Calculated properties

| formula | space group | case | theory | C_Q(¹¹⁵In) [MHz] | site spin magnetisation (Voronoi-cell integration) [electrons] |
|---|---|---|---|---|---|
| bixbyite In2O3 | Ia-3 | N on O's site next to Zn on In's site, charge -1, spin 1/2, on the In site with 6 O at a mean 2.19 Å, about C1 symmetry, nucleus: In with 5 O at 2.15 to 2.28 Å and 1 N at 2.16 Å, 2.16 Å from the atom with the most spin | r²SCAN on HSE06 geometries | -118 | -0.006 |